Calculated properties

Within r2SCAN, a Zn atom (bonded to 4 O; 3.34 Å from the defect) at an O vacancy holding one H (charge +1; as H on metal; the missing O was bonded to 1 In, 2 Ga and 1 Zn; nearest metals Ga at 2.0 Å, Ga at 2.0 Å, Zn at 2.1 Å, In at 2.4 Å and Zn at 3.7 Å) in low-density a-InGaZnO$_4$ model with ρ = 5.24 g·cm⁻³ (remark: not checked against measurements; a learned potential made the glass; the structure isn't a minimum in HSE06; without the cell's charged background, about 0.2 eV higher per unit of positive charge; with the core hole its sign may differ) is found to have an initial-state Zn 1s binding-energy shift (relative to its element's mean in the defect-free film) of 0.09 eV and an initial-state Zn 1s binding-energy shift (relative to the same atom without the defect) of 0.16 eV.